epsilon-TaN in P-62m, hexagonal, +0.8% isotropic strain within the (0001) plane by PET-OMat-S (machine-learned potential) -> energy relative to the unstrained cell 2.969 meV/atom, mean in-plane stress, positive in tension 5.043 GPa
AgSiSb in R3m, rhombohedral by r2SCAN -> energy of formation 0.25 eV/atom
In3AuSb4 in I-42m by r2SCAN -> density of states within about 0.2 eV of the Fermi level 0.502 states/eV per atom
Cs2KAgF6 in Fm-3m, cubic by HSE06 (remark: doubtful: the cells may be in different spin or electronic states, so their differences needn't come from the stated change; without LO-TO splitting) -> top optical phonon 476 cm-1